Computed values

Crystal; Symmetry; System; Method; Remark; Result
Ba₄GeP; #123; neutral vacancy on the Ge sublattice (VGe), 24 atoms per supercell, pure elements as reference; MACE-MPA-0 (machine-learned potential); -; formation energy E_f 2.28 eV
Ta₃TiPt₂Al₆; #156; -; r2SCAN; -; formation energy -0.71 eV per atom
α′-Ag₃In; #221; Bi atom occupying an Ag lattice site (BiAg), sublattice concentration 1/24; r2SCAN+rVV10; doubtful; DOS within ~0.4 eV of E_F 0.282 states/eV per atom
Mg₂Ir₅B₂Ge; #127; Ga atom occupying a B lattice site (GaB), sublattice concentration 1/8; r2SCAN; -; substitutional energy 2.13 eV
Bi₄Se₃O₄; #38; Sn atom occupying a Bi lattice site (SnBi) (site 1 of 3), Sn doping level: 25%; r2SCAN; -; "unit-cell parameter a 7.832 angstrom; lattice parameter b 3.990 angstrom; length of lattice vector c 14.19 angstrom; average distance from the dopant site to its 4 nearest neighbors 2.295 angstrom; relative change in mean atomic volume 1.623 %"
La₂AgCu₃Al₄; #115; Pt atom occupying an Ag lattice site (PtAg), sublattice concentration 1/4; r2SCAN+SOC; doubtful: it includes the strain energy of another functional's geometry; substitutional energy -2.01 eV
Ca₃SeC₃; #187; (11-20) surface, 4.0 Å slab; HSE06; -; "average nearest-neighbour interatomic distance 2.006 angstrom; film thickness (nucleus to nucleus) 2.724 angstrom; shortest interatomic contact 1.317 angstrom"
NiCu₅Al₆; #65; (010) surface, 12.3 Å slab; PBEsol; doubtful: the k-mesh, or the interpolation on it, may be too coarse; work function Φ 4.62 eV